Calculated properties

Within r²SCAN+rVV10, the etch step (*O)2Si(OH)2 + H2O(g) + H2O(g) → (*O)Si(OH)3 + *OH + H2O(g) (H2O breaking the Si-O back bond, with a second H2O as the proton's relay; once the site has reacted with 1 H2O) on α-cristobalite SiO2(101) with 4.9 single silanols per nm² (1.63 nm² cell) is found to have a r(Si-O) at the TS, bond formed of 1.71 Å, a O-H distance at the transition state (a bond that the reaction forms, shorter of two) of 1.06 Å, a O-H distance at the transition state (a bond that the reaction forms, longer of two) of 1.47 Å, an O–H distance at the saddle point, shorter of two bonds broken by the reaction of 1.06 Å, an O-H interatomic distance at the saddle point, longer of two bonds the reaction breaks of 1.42 Å and a r(Si-O) at the TS, bond broken of 1.88 Å.

The etch step (*Si)3SiH + H2O(g) + H2O(g) → (*Si)3Si(OH) + H2(g) + H2O(g) (H2O replacing H, with a second H2O as the proton's relay) on H-terminated Si(111) with one H per top-layer Si atom (simulation cell with a 1.15 nm² cross-section parallel to the surface) was studied in r²SCAN+rVV10, where its r(Si-O) at the TS, bond formed equals 1.78 Å, its r(O-H) at the TS, bond formed equals 1.11 Å, its H-H distance at the transition state (a bond that the reaction forms) equals 1.18 Å, its O–H distance at the saddle point, shorter of two bonds broken by the reaction equals 1.11 Å, its O-H interatomic distance at the saddle point, longer of two bonds the reaction breaks equals 1.34 Å and its r(Si-H) at the TS, bond broken equals 1.69 Å.

The etch step (*N)2(*NH)SiCl + H2O(g) → (*N)2SiCl(OH)···*NH2 (H2O adding across the Si-N back bond (to *NH)) on NH2/NH-terminated β-Si3N4(0001) (6.0 NH2/nm², 6.0 NH/nm²) (computational cell spanning 1.50 nm² in the surface plane) was studied in r²SCAN+rVV10, where its Si-O distance at the transition state (a bond that the reaction forms) equals 1.84 Å, its N-H distance at the transition state (a bond that the reaction forms) equals 1.32 Å, its scissile O–H bond length in the transition structure equals 1.15 Å and its lower-bound value of the transition structure's imaginary frequency equals 1074 cm^-1.

The etch step (*GeH)(*Si)2Si(OH) + H2O(g) → (*Si)2Si(OH)2 + *GeH2 (H2O breaking the Si-Ge dimer bond) on hydrogen-passivated Si0.5Ge0.5(100)-2×1 surface with a single H bonded to every dimer atom (reacting Si initially bonded to O (1.66 Å), Si (2.35 Å), Si (2.36 Å) and Ge (2.47 Å), breaking the 2.47 Å bond, cell area 1.22 nm²) was studied in r²SCAN+rVV10 (remark: one random arrangement of the alloy), where its Si-O distance at the transition state (a bond that the reaction forms) equals 1.89 Å, its Ge-H distance at the transition state (a bond that the reaction forms) equals 2.34 Å, its scissile O–H bond length in the transition structure equals 0.99 Å and its scissile Si–Ge bond length in the transition structure equals 3.10 Å.